{"formula": "Ac2MgN4Si", "sg": "P2_1/m, monoclinic", "xc": "r2SCAN+rVV10", "rigidity modulus [GPa]": 68, "Young modulus [GPa]": 175}
{"formula": "cesium zinc iodide CsZnI3", "sg": "Cmc2_1, orthorhombic", "xc": "r2SCAN+rVV10", "rigidity modulus [GPa]": 7, "Young modulus [GPa]": 17}
{"formula": "Ba4Cu5La2O14Ti", "sg": "P4/mmm, tetragonal", "xc": "DFT (r2SCAN)", "rigidity modulus [GPa]": 55, "Young modulus [GPa]": 141}
{"formula": "C6NTi7", "sg": "Immm, orthorhombic", "xc": "DFT (r2SCAN)", "rigidity modulus [GPa]": 207, "Young modulus [GPa]": 495}
{"formula": "scandium tantalum oxide ScTa3O9", "sg": "Pmc2_1, orthorhombic", "xc": "DFT (r2SCAN)", "rigidity modulus [GPa]": 82, "Young modulus [GPa]": 202}
{"formula": "Sr2N", "sg": "R-3m", "xc": "r2SCAN+rVV10", "rigidity modulus [GPa]": 11, "Young modulus [GPa]": 30}
{"formula": "gallium oxide Ga5O7", "sg": "Pc, monoclinic", "xc": "DFT (r2SCAN)", "rigidity modulus [GPa]": 56, "Young modulus [GPa]": 148}
{"formula": "CsK2SnBS5", "sg": "P-1", "xc": "r2SCAN+rVV10", "rigidity modulus [GPa]": 8, "Young modulus [GPa]": 21}
{"formula": "zirconium nickel silicide Zr4Ni7Si8", "sg": "P-42m, tetragonal", "xc": "DFT (PBEsol)", "rigidity modulus [GPa]": 83, "Young modulus [GPa]": 215}
{"formula": "barium strontium iron oxide BaSr11Fe8O24", "sg": "Cm, monoclinic", "xc": "r2SCAN+U", "rigidity modulus [GPa]": 59, "Young modulus [GPa]": 152}
{"formula": "Sc2CF", "sg": "I41/amd", "xc": "DFT (r2SCAN)", "rigidity modulus [GPa]": 90, "Young modulus [GPa]": 215}
{"formula": "intermetallic TiMoTc", "sg": "Cmmm, orthorhombic", "xc": "DFT (r2SCAN)", "rigidity modulus [GPa]": 96, "Young modulus [GPa]": 253}
{"formula": "cobalt titanium silicide Co2TiSi", "sg": "Fm-3m, cubic", "xc": "DFT (r2SCAN)", "rigidity modulus [GPa]": 117, "Young modulus [GPa]": 299}
{"formula": "potassium niobium selenide KNbSe2", "sg": "R3m, rhombohedral", "xc": "r2SCAN+rVV10", "rigidity modulus [GPa]": 42, "Young modulus [GPa]": 104}
{"formula": "BaPdZn", "sg": "P4/nmm", "xc": "DFT (PBEsol)", "rigidity modulus [GPa]": 11, "Young modulus [GPa]": 30}
{"formula": "ErPdSb", "sg": "P63mc", "experiment": "ErPdSb (half-Heusler, F-43m): Young's modulus 123 GPa (polycrystal, PEM)", "xc": "DFT (r2SCAN)", "rigidity modulus [GPa]": 45, "Young modulus [GPa]": 116}
{"formula": "intermetallic Sr2Pt2Al", "sg": "P3_121, trigonal", "xc": "DFT (r2SCAN)", "rigidity modulus [GPa]": 30, "Young modulus [GPa]": 78}
{"formula": "calcium lutetium oxide Ca2Lu2O5", "sg": "R-3m, rhombohedral", "xc": "r2SCAN+rVV10", "rigidity modulus [GPa]": 53, "Young modulus [GPa]": 139}
{"formula": "strontium manganese iron oxide Sr3MnFeO6", "sg": "Cmcm, orthorhombic", "xc": "r2SCAN+U", "rigidity modulus [GPa]": 69, "Young modulus [GPa]": 174}
{"formula": "tin selenide Sn2Se3", "sg": "Pnma, orthorhombic", "xc": "r2SCAN+rVV10", "rigidity modulus [GPa]": 15, "Young modulus [GPa]": 39}
{"formula": "BGa3O6", "sg": "Pnma, orthorhombic", "xc": "r2SCAN+rVV10", "rigidity modulus [GPa]": 100, "Young modulus [GPa]": 260}
{"formula": "P4SiSnZn2", "sg": "I-4, tetragonal", "xc": "DFT (r2SCAN)", "rigidity modulus [GPa]": 50, "Young modulus [GPa]": 125}
{"formula": "tantalum vanadium carbide Ta3VC4", "sg": "Pm-3m, cubic", "xc": "DFT (PBEsol)", "rigidity modulus [GPa]": 229, "Young modulus [GPa]": 559}
{"formula": "FNi2O11Re2RuW", "sg": "P-1, triclinic", "xc": "DFT (r2SCAN)", "rigidity modulus [GPa]": 97, "Young modulus [GPa]": 249}